Calculated properties

amorphous InGaZnO4 of low density (5.24 g/cm³), O atom (bonded to 2 Ga and 1 Zn; 3.74 Å from the defect) at an O vacancy holding one H (charge -1; as H on metal; the missing O was bonded to 2 In and 2 Zn; nearest metals In at 1.5 Å, In at 2.1 Å, Zn at 2.5 Å, Zn at 2.6 Å and Ga at 3.9 Å) by HSE06 on r2SCAN geometries (remark: such values missed their lab check; a learned potential made the glass; metals trap two of the electrons, and in HSE06 such forms are almost never as stable as charge +1) => ¹⁷O quadrupole coupling C_Q (eQV_zz/h) 4.03 MHz